Computed values

Task: estimate the r2SCAN meta-GGA result for the (112) surface plane of paramelaconite (Cu₄O₃) (on: cation).
Answer: adsorption energy for CO bound to a cationic metal or metalloid centre -1.49 eV, adsorption energy for H₂O bound to a cationic metal or metalloid centre -1.40 eV and ΔΔE_ads(CO − H₂O) at a metal/metalloid ion site -0.09 eV

Q: What does r2SCAN+U give for the TiV₉O₁₀ (101) surface (C2/c) (on: cation)?
A: The adsorption energy for CO bound to a cationic metal or metalloid centre is -1.59 eV, the adsorption energy for H₂O bound to a cationic metal or metalloid centre is -0.69 eV and the ΔΔE_ads(CO − H₂O) at a metal/metalloid ion site is -0.89 eV.